Computed values

compound & system & theory & remark & avg. Zr polar shift ∥ a [Å] & polar displacement parallel to b averaged over zirconium sites [Å] & avg. Zr polar shift ∥ c [Å] \\
\hline
perovskite SrZrO3 with 1 Mg for Zr and 2 La for Sr in 8 formula units & lowest arrangement found, stress-free, space group P1, pseudocubic axes a ≤ b ≤ c & r²SCAN+rVV10 & not checked against measurements; includes local shifts around the defects & 0.000 & 0.009 & 0.009 \\